Simulation summary

Calculations on the gas-phase reaction ZnMe → Zn + Me with CCSD(T)//PBE0-D3(BJ) yield a BDE_298 of 68.2 kJ/mol.
Calculations on the gas-phase reaction InMe2(OtBu) → InMe(OtBu) + Me with ωB97M(2)//PBE0-D3(BJ) (remark: not checked against measurements) yield a BDE_298 of 262.7 kJ/mol.
With ωB97M-V//PBE0-D3(BJ), we obtain for the gas-phase reaction BF3 → BF2 + F (remark: not checked against measurements) a BDE_298 of 712.7 kJ/mol, a free energy change ΔG for the reaction at 298 K, 1 bar of 668 kJ/mol, a free energy change ΔG for the reaction at 500 K, 1 bar of 637 kJ/mol and a free energy change ΔG for the reaction at 700 K, 1 bar of 606 kJ/mol.
With CCSD(T)//PBE0-D3(BJ), we obtain for the gas-phase reaction CuCp(OH2) → CuCp + H2O a BDE_298 of 89.1 kJ/mol.
With r2SCAN-D4//PBE0-D3(BJ), we obtain for the gas-phase reaction Al(SiMe3)3 → Al(SiMe3)2 + SiMe3 (remark: not checked against measurements) a BDE_298 of 252.2 kJ/mol.
Calculations on the gas-phase reaction Zr(MeCp)I3 → Zr(MeCp)I2 + I with CCSD(T)//PBE0-D3(BJ) (remark: not checked against measurements) yield a BDE_298 of 318.4 kJ/mol.
Calculations on the gas-phase reaction BiH2(SMe) → BiH2 + SMe with CCSD(T)//PBE0-D3(BJ) (remark: not checked against measurements) yield a BDE_298 of 205.4 kJ/mol.
Calculations on the gas-phase reaction Y(EtCp)3 → Y(EtCp)2 + EtCp with ωB97M(2)//PBE0-D3(BJ) (remark: not checked against measurements) yield a BDE_298 of 398.9 kJ/mol.
With PBE0-D3(BJ), we obtain for the gas-phase reaction PMe2(nPr) → PMe2 + nPr a BDE_298 of 288.0 kJ/mol and an entropy change of the reaction at 298 K and 1 bar of 191 J/(mol K).
Calculations on the gas-phase reaction HfCp2(OiPr)2 → HfCp2(OiPr) + OiPr with ωB97M-V//PBE0-D3(BJ) (remark: not checked against measurements) yield a BDE_298 of 429.9 kJ/mol, a free energy change ΔG for the reaction at 298 K, 1 bar of 369 kJ/mol, a free energy change ΔG for the reaction at 500 K, 1 bar of 325 kJ/mol and a free energy change ΔG for the reaction at 700 K, 1 bar of 283 kJ/mol.
Calculations on the gas-phase reaction YCp2(NEt2) → YCp2 + NEt2 with PBE0-D3(BJ) (remark: not checked against measurements) yield a BDE_298 of 332.5 kJ/mol and an entropy change of the reaction at 298 K and 1 bar of 193 J/(mol K).
Calculations on the gas-phase reaction Zr(NMe2)4(NH2Me) → Zr(NMe2)4 + MeNH2 with PBE0-D3(BJ) (remark: not checked against measurements) yield a BDE_298 of 51.3 kJ/mol and an entropy change of the reaction at 298 K and 1 bar of 167 J/(mol K).